Calculated properties

| Crystal | Symmetry | System | Functional | Result |
|---|---|---|---|---|
| EuGe2-type BaSi₂ | - | (112̄0) in-plane biaxial strain of +1.5%, no out-of-plane cell relaxation | MS1 | N(E) within ~0.2 eV of E_F 0.196 states/eV per atom; mean magnitude of the group velocity on the Fermi surface 5.519 10⁵ m/s; E(ε) − E(0) 4.151 meV/atom; average in-plane stress (σ_xx + σ_yy)/2 (tensile > 0) 1.821 GPa |
| Si₄AsN₃O₂ | P1, #1 | P1 chemical order, 42% hetero-pairs | GW (G0W0@HSE06) | calculated electronic band gap 5.32 eV |
| Ti₆RuRh | I4/mmm, #139 | using the Zr₆RuRh cell parameters | HSE06 | bulk modulus 48 GPa |
| Hf₂ZrSe₅Te | P3m1, #156 | - | r2SCAN | N(E) within ~0.2 eV of E_F 0.119 states/eV per atom |
| ordered BaSn₀.₅Ge₀.₅O₃ | P4/mmm, #123 | - | LDA | N(E) within ~0.2 eV of E_F 0.141 states/eV per atom |
| Rb2LiCdF6 | Fm-3m | +1% biaxial strain in the (001) plane | r2SCAN | ρ 4.491 g/cm³; average nearest-neighbor distance 2.244 Å; shortest Rb–neighbor distance in the first coordination shell 2.969 Å; distance from rubidium to the furthest atom in its first coordination sphere 2.999 Å; strain perpendicular to the (001) plane -0.944 % |
| SbN₉ | R3̄, #148 | under 0.5 GPa | HSE06+D3 | V/N 14.5 Å^3/atom |
| Tl₂FeF₅ | P4/mmm, #123 | - | B1WC | calculated electronic band gap 3.90 eV |